Calculated properties

Task: estimate the optB86b-vdW result for niobium indium carbide MAX phase (-0.75% biaxial strain parallel to (11-20)).
Answer: calculated energy gap 0.00 eV
As measured, unstrained Nb2InC (P63/mmc) has a band gap of 0 eV (a metal, no gap).

Task: estimate the GGA-PBE result for AuNaTe (space group P63/mmc, hexagonal) (+1% [0001] uniaxial strain, lateral dimensions fixed) (remark: without LO-TO splitting).
Answer: highest phonon wavenumber at q = 0 (without LO–TO splitting) 122 1/cm

Task: estimate the GGA-PBEsol result for CaPbHf2O6 (space group P4/mmm) (remark: doubtful).
Answer: effective mass of electrons 0.47 mₑ

Q: What does GGA-PBEsol give for MoCrN2 (space group P-3m1, trigonal) (-1% biaxial strain parallel to (0001))?
A: The density of electronic states g(E) within roughly 0.2 eV on either side of the Fermi level is 0.635 states/eV per atom, the mean Fermi velocity ⟨vF⟩ is 4.656 10⁵ m/s, the energy relative to the unstrained structure is 4.125 meV per atom and the average in-plane stress (σxx + σyy)/2 (tensile > 0) is -7.553 GPa.

Task: estimate the GGA-PBE result for ZnCa5O6 (space group P-6m2, hexagonal) (+3% biaxial strain parallel to (0001)).
Answer: hole effective mass mh* harmonically averaged over directions 3.229 mₑ, energy relative to the unstrained structure 12.23 meV per atom and average in-plane stress (σxx + σyy)/2 (tensile > 0) 3.954 GPa

Q: What does GFN1-xTB (tight binding) give for In7AlN8 (space group Pm)?
A: The bulk modulus B is 79 GPa.

Q: What does PET-OMAD-S (machine-learned potential) give for ordered Ta0.5Nb0.5C (space group Ama2, orthorhombic)?
A: The formation enthalpy is -0.26 eV atom⁻¹.

Q: What does rev-vdW-DF2 give for iron monoselenide (FeSe) (space group P4/nmm, tetragonal) (uniaxially strained by +3% along [110]) (remark: doubtful)?
A: The lowest ω_opt(Γ) (< 0 if imaginary) is 141.1 1/cm.

Q: What does GGA-PBEsol give for GeSi2N4 (space group P21/m) (-3% biaxial strain in the (001) plane)?
A: The maximum distance from Si to its first-shell neighbors is 1.738 Å and the strain along the (001) plane normal is 2.322 %.

Q: What does GGA-PBEsol give for Ti7C2N5 (space group C2/m, monoclinic) (C2/m ordering, 52% unlike pairs)?
A: The density of electronic states g(E) within roughly 0.4 eV on either side of the Fermi level is 0.346 states/eV per atom.

Q: What does WC give for In2GeSiO7 (space group Cm)?
A: The cell volume per atom is 12.5 Å^3/atom.

Task: estimate the GGA-PBEsol result for HfSi5C6 (space group P3m1, trigonal).
Answer: hole effective mass mh* harmonically averaged over directions 0.806 mₑ

Task: estimate the r²SCAN result for Ni4Zr4GeSi3 (space group Pm, monoclinic) (in the Ti4Ni4GeSi3 lattice).
Answer: density of electronic states g(E) within roughly 0.4 eV on either side of the Fermi level 0.367 states/eV per atom

Q: What does GGA-PBE give for In2Ti4NO (space group P-3m1, trigonal)?
A: The density of states at the Fermi level is 0.718 states/eV per atom.

Task: estimate the GGA-PBE result for GeHf2N4 (space group Pm, monoclinic) (remark: doubtful).
Answer: hole effective mass mh* harmonically averaged over directions 2.125 mₑ

Task: estimate the PET-MAD-S 1.6 (machine-learned potential) result for Ge2Si9C (space group P3m1, trigonal).
Answer: bulk modulus B 92 GPa

Q: What does GGA-PBEsol give for Ge2ZrTiO6 (space group P4mm, tetragonal)?
A: The formation enthalpy is -2.31 eV atom⁻¹.

Q: What does GGA-PBEsol give for Ga6PAs3Sb2 (space group Cm, monoclinic) (in the In6PAs3Sb2 lattice)?
A: The mean nearest-neighbor separation is 2.608 Å and the d_avg (Ga site to first-shell neighbours) is 3.003 Å.

Task: estimate the GGA-PBEsol result for Zr3PbBa2O9 (space group P4/mmm, tetragonal) (at p = 5 GPa).
Answer: cell volume per atom 14.1 Å^3/atom

Task: estimate the PET-OMat-S+D3(BJ) (machine-learned potential) result for HfZrO4 (space group Pmmn) (-0.5% uniaxial strain along [100]).
Answer: cell volume per atom 11.1 Å^3/atom

Q: What does LDA give for WSb2 (space group Pnnm, orthorhombic)?
A: The formation enthalpy is 0.43 eV atom⁻¹.

Task: estimate the LDA result for tellurium (Te) (space group Pm-3m, cubic) (under biaxial strain of -3.6% in the (001) plane, other dimensions fixed).
Answer: mean Fermi velocity ⟨vF⟩ 15.92 10⁵ m/s

Q: What does PBE+D3(BJ) give for CuMg2CdO4 (space group Pmm2, orthorhombic) (at p = 6 GPa)?
A: The cell volume per atom is 10.4 Å^3/atom.

Task: estimate the MACE-MPA-0 (machine-learned potential) result for Al3V3N8 (space group P-6) (-0.8% uniaxial strain along [1-100]).
Answer: cell volume per atom 12.8 Å^3/atom